First-principles data

Formula & Space group & Case & Theory & d_NN(Sr–As) at q = +1 [Å] & Δr(Sr) from the lattice site, q = +1 [Å] & d_NN(Sr–As) at q = 0 [Å] & Δr(Sr) from the lattice site, q = 0 [Å] & d_NN(Sr–As) at q = -1 [Å] & Δr(Sr) from the lattice site, q = -1 [Å] \\
\hline
zinc-blende aluminum arsenide & F-43m, #216 & substitutional strontium impurity at the aluminum site & HSE & 2.92 & 1.13 & 2.82 & 0.89 & 2.78 & 0.42 \\